Computed values

Crystal & Symmetry & System & Theory & Remark & Result \\
\hline
gallium monophosphide (GaP) & - & Ga-site Rh, net spin 0 μB at charge +2 and 1 μB at charge +1 & HISS & this method missed its lab check & transition level ε(+2/+1) measured from the VBM 0.07 eV; transition level ε(+2/+1) measured down from the CBM 2.48 eV \\
dissociation of [Sr(C$_2$HO$_4$)(H$_2$O)$_6$]⁺ into [Sr(C$_2$O$_4$)(H$_2$O)$_6$] and H⁺ in aqueous solution & - & ligand, in any protonation state: oxalate & LC-ωPBE-D3(BJ)/SMD//B3LYP-D4 with no outer waters and a literature proton hydration energy & the same calculation in ωB97M-V/SMD missed its lab check; the method's mean absolute error on like measurements is 4.1 log units & acid ionization constant (pK_a) at 25 °C 6.0 \\
polar Pca2₁ phase of ZrO$_2$ with 12.5 cat.% Tm and compensating vacancies on 3.12% of O sites & - & stress-free, one quasi-random Zr28Tm4O62 cell, uniform polarization reversal through the tetragonal structure & r²SCAN+rVV10 & not checked against measurements; the reversed state isn't stable & ΔE‡ to reach the t phase 7.5 meV per formula unit \\
excess W atom in non-crystalline GeSe & - & charge 0, mean over cells' lowest sites & r2SCAN & a learned potential made the glass & atoms-in-molecules (AIM) charge on W 0.92 e; total spin moment of the cell 1 μ_B \\
Ni$_2$Al$_3$ & P$\bar{3}$m1, No. 164 & Os diffusion via vacancies, on Al's site, paired with a vacancy of Al & r2SCAN & - & QTAIM (Bader) net atomic charge of Os at the saddle point -1.17 e; magnetic moment of Os at the transition state 0 μ_B; transition-state relaxation volume -4.8 Å^3; minimum Os-Ni distance at the transition state 2.36 Å; minimum Os-Al distance at the transition state 2.53 Å \\
single layer of WS$_2$ & - & one impact of a neutral 15 eV Ar atom, incident along the normal, aimed at a point 0.1 Å from the highest atom, which is S, on a line that passes 0.10 Å from S at the top and 1.73 Å from W 1.6 Å below the top, slab at 0 K, depths below the host's highest atom, negative above it & r²SCAN molecular dynamics & one trajectory, not a mean & E$_{kin}$ of the slab at 81.5 fs 5.13 eV; E$_{kin}$ of the slab at 96.8 fs 2.50 eV; E$_{kin}$ of the slab at 110.6 fs 2.75 eV; E$_{kin}$ of the slab at 152.9 fs 4.36 eV; E$_{kin}$ of the slab at 405.7 fs 5.43 eV \\
the gas-phase ligand exchange SiHCl3 + BBr3 → SiBrCl3 + BHBr2 & - & - & ωB97M-V//ωB97X-D3(BJ) & - & Eckart tunneling coefficient of the highest-lying transition state at 100 °C 1; Eckart tunneling coefficient of the highest-lying transition state at 200 °C 1; Eckart tunneling coefficient of the highest-lying transition state at 300 °C 1; Eckart tunneling coefficient of the highest-lying transition state at 400 °C 1 \\
hydroxylated α-Al$_2$O$_3$(1$\bar{1}$02) slab with a terminal OH density of 4.1 nm⁻² and a bridging OH density of 4.1 nm⁻² & - & etch step *Al + *OH + HF(g) + NH3(g) → *Al-F + H2O(g) + NH3(g) (HF turning OH into H2O, with NH3 as the proton's relay), 1.22 nm² cell & rev-vdW-DF2//r²SCAN+rVV10 & not checked against measurements; a barrierless path may exist; a higher saddle may lie on the way; the saddle covers only a later part of the step; the saddle covers only part of the step & reverse activation energy relative to the adsorbed products 0.46 eV \\